Calculated properties

Ga3Al2B3P8 in P222, Sn_Ga center (site 2 of 2), 1 out of 6
functional: SG4
substitution energy E_sub: 1.54 eV

α-MoB2 in P6/mmm, Al substituting for Mo, 1 in 8
functional: MACE-MPA-0 (machine-learned potential)
substitution energy E_sub: 0.33 eV